Simulation summary

Task: estimate the r2SCAN+rVV10 with HSE06 band edges result for the orthorhombic CrB(010)/trigonal Pr2O2S(0001) interface, coincidence cell 3 (remark: this method failed a lab check: a barrier's change between two metals on one substrate; 4f levels left out).
Answer: ΦBn 1.22 eV and ΦBp 2.66 eV

Task: estimate the r2SCAN+rVV10 with HSE06 band edges result for monolayer WS2 on ZrTe2 (remark: this method failed a lab check: a barrier's change between two contacts, against spectra).
Answer: ΦBn 1.17 eV and ΦBp 0.900 eV

Q: What does r2SCAN+rVV10 with HSE06 band edges give for the hexagonal MgB2(0001)/tetragonal Cu2HgSiTe4(103) interface (remark: this method failed a lab check: a barrier's change between two metals on one substrate)?
A: The ΦBn is 0.114 eV and the ΦBp is 0.579 eV.

Task: estimate the r2SCAN+rVV10 with HSE06 band edges result for Fm-3m Au(100) on Pc Ag2ZnSiO4(010) (remark: this method failed a lab check: a barrier's change between two metals on one substrate).
Answer: ΦBn 0.603 eV and ΦBp 1.57 eV

Q: What does r2SCAN+rVV10 with HSE06 band edges give for the hexagonal TaSi2(0001)/trigonal ZrS2(0001) interface (remark: this method failed a lab check: a barrier's change between two metals on one substrate)?
A: The ΦBn is 0.221 eV and the ΦBp is 1.45 eV.

Task: estimate the r2SCAN+rVV10 with HSE06 band edges result for P42/mnm TaO2(100) on R3m InGaZnO4(11-20) (remark: this method failed a lab check: a barrier's change between two metals on one substrate).
Answer: ΦBn -0.352 eV and ΦBp 3.34 eV

Task: estimate the r2SCAN+rVV10 with HSE06 band edges result for Os(0001) on top of Ca-terminated CaTiO3(010).
Answer: ΦBn 1.66 eV

Task: estimate the r2SCAN+rVV10 with HSE06 band edges result for Fm-3m NiSi2(110) on Pmc21 AlGaN2(100) [wurtzite (11-20)] (remark: this method failed a lab check: a barrier's change between two metals on one substrate).
Answer: ΦBn 1.43 eV and ΦBp 2.96 eV

Q: What does r2SCAN with HSE06 band edges give for Ta on AlGaSb2(001) (remark: this method failed a lab check: a barrier's change between two contacts on one III–V crystal; this method failed a lab check: a barrier's change between two nitrides or other such compounds on Si or Ge)?
A: The ΦBn is 0.533 eV and the ΦBp is 0.315 eV.

Task: estimate the r2SCAN+rVV10 with HSE06 band edges result for the cubic TiN(100)/trigonal Se(10-10) interface (remark: this method failed a lab check: a barrier's change between two metals on one substrate).
Answer: ΦBn 0.670 eV and ΦBp 0.905 eV

Task: estimate the r2SCAN+rVV10 with HSE06 band edges result for Pt3Sn(111)/MoS2 monolayer (remark: this method failed a lab check: a barrier's change between two contacts, against spectra).
Answer: ΦBn 0.658 eV and ΦBp 1.42 eV

Q: What does r2SCAN with HSE06 band edges give for GaAs(100) covered by Sb (remark: this method failed a lab check: a barrier's change between two contacts on one III–V crystal; this method failed a lab check: a barrier's change between two nitrides or other such compounds on Si or Ge)?
A: The ΦBn is 0.729 eV and the ΦBp is 0.497 eV.
Experiment gives Sb on GaAs a Schottky barrier for electrons of 0.86 eV (300 K, n-type) and a Schottky barrier for holes of 0.47 eV (p-type, 1.2 ML Ga interlayer).

Q: What does r2SCAN+rVV10 with HSE06 band edges give for the 3C-Ag(111)/rhombohedral MnTiO3(0001) interface (remark: this method failed a lab check: a barrier's change between two metals on one substrate)?
A: The ΦBn is 1.56 eV and the ΦBp is 1.79 eV.

Q: What does r2SCAN+rVV10 with HSE06 band edges give for P4/mbm Mo3B2(201) on Fm-3m HfO2(110) (remark: this method failed a lab check: a barrier's change between two metals on one substrate)?
A: The ΦBn is 1.71 eV and the ΦBp is 3.72 eV.

Q: What does r2SCAN+rVV10 with HSE06 band edges give for Pt(111) on Al2O3(100) (β-gallia structure)?
A: The ΦBn is 3.80 eV.

Q: What does r2SCAN+rVV10 with HSE06 band edges give for the A15 Nb3Au(110)/rhombohedral NaInSe2(01-12) interface (remark: this method failed a lab check: a barrier's change between two metals on one substrate)?
A: The ΦBn is 0.0399 eV and the ΦBp is 1.74 eV.

Task: estimate the r2SCAN+rVV10 with HSE06 band edges result for the antifluorite Rh2P(100)/cubic perovskite RbCaF3(100) interface, coincidence cell 2 (remark: this method failed a lab check: a barrier's change between two metals on one substrate).
Answer: ΦBn 2.63 eV and ΦBp 6.09 eV

Task: estimate the r2SCAN+rVV10 with HSE06 band edges result for Cmce Ga(111) on R-3m LaCuO2(11-20) (remark: this method failed a lab check: a barrier's change between two metals on one substrate).
Answer: ΦBn 1.27 eV and ΦBp 2.54 eV

Task: estimate the r2SCAN+rVV10 with HSE06 band edges result for the Cu3Au-type HfIr3(110)/orthorhombic Sr3Sn2O7(100) interface, coincidence cell 2 (remark: this method failed a lab check: a barrier's change between two metals on one substrate).
Answer: ΦBn 0.599 eV and ΦBp 3.53 eV

Q: What does r2SCAN+rVV10 with HSE06 band edges give for the tetragonal TiAl(101)/trirutile-type Bi2MgO6(101) interface (remark: this method failed a lab check: a barrier's change between two metals on one substrate)?
A: The ΦBn is -1.11 eV and the ΦBp is 2.18 eV.

Q: What does r2SCAN+rVV10 with HSE06 band edges give for the cubic YMg(100)/tetragonal AgLaOS(001) interface, coincidence cell 2 (remark: this method failed a lab check: a barrier's change between two metals on one substrate)?
A: The ΦBn is 0.321 eV and the ΦBp is 2.07 eV.

Task: estimate the r2SCAN+rVV10 with HSE06 band edges result for the tetragonal InBi(001)/orthorhombic AlGaN2(010) [wurtzite (10-10)] interface (remark: this method failed a lab check: a barrier's change between two metals on one substrate).
Answer: ΦBn 2.33 eV and ΦBp 2.06 eV

Q: What does r2SCAN+rVV10 with HSE06 band edges give for monolayer WSSe (S side down) on Ti3C2Cl2 (remark: this method failed a lab check: a barrier's change between two contacts, against spectra)?
A: The ΦBn is 0.622 eV and the ΦBp is 1.31 eV.

Task: estimate the r2SCAN with HSE06 band edges result for Cd2SeTe(001) covered by V (remark: this method failed a lab check: a barrier's change between two contacts on one III–V crystal; this method failed a lab check: a barrier's change between two nitrides or other such compounds on Si or Ge).
Answer: ΦBn 0.0410 eV and ΦBp 1.06 eV